Calculated properties

RuSc$_6$P$_2$ (10$\bar{1}$0) [P$\bar{6}$2m, #189], film thickness 18.5 Å by LDA (remark: doubtful: it includes the strain energy of another functional's geometry) => surface energy 1.13 J/m2
hexagonal TiB$_2$, point defect Sn$_{Ti}$, 1 out of 8 by WC => D(E) averaged from about 0.4 eV below to about 0.4 eV above E$_F$ 0.187 states/eV per atom
HfTi5Ga6 [Immm], neutral Ti-on-Ga antisite (next to 4 Ga, 1 Hf and 7 Ti), 36-atom cell, from the pure elements by r2SCAN+SOC (remark: doubtful: it includes the strain energy of another functional's geometry) => formation energy E$_f$ 1.22 eV
NiPd$_4$Fe$_4$ (100) [I4/mmm, #139], film thickness 8.0 Å by r²SCAN => workfunction 4.29 eV
Ru$_2$Ca$_2$O$_7$ [I4$_1$/amd, #141], point defect Se$_{O}$ (next to 4 Ca), 1 out of 28 by r²SCAN (remark: doubtful) => substitution energy E$_{sub}$ 4.73 eV
Al$_2$Pd, (110)-cut slab, ca. 15 Å thick by optB86b-vdW => workfunction 4.61 eV
CoCr$_7$Mo$_2$Sc$_2$ [P2$_1$, #4], intermediate defect pair by TM (remark: doubtful: it includes the strain energy of another functional's geometry) => pair interaction energy E$_{int}$ (negative values indicate attraction) -0.150 eV
NbBiO$_4$ [C2/c, #15] by MS1 (remark: doubtful: it includes the strain energy of another functional's geometry) => formation energy from the elements -2.17 eV atom⁻¹
GaIn$_5$P$_4$As$_2$ [P$\bar{4}$m2, #115] by r²SCAN => unit-cell edge length a 4.165 Å, lattice constant c 17.74 Å
GaZn$_2$Ti$_3$ (110) [P4/mmm, #123], film thickness 7.9 Å by HSE (remark: doubtful: it includes the strain energy of another functional's geometry) => surface energy 1.84 J/m2
AlInPSb (010) [Cc, #9], film thickness 12.7 Å by HSE => calculated bandgap 1.55 eV
TiIr2Cu [P4/mmm], Zn substituting for Cu, 1 in 8 by r²SCAN => D(E) averaged from about 0.4 eV below to about 0.4 eV above E$_F$ 0.673 states/eV per atom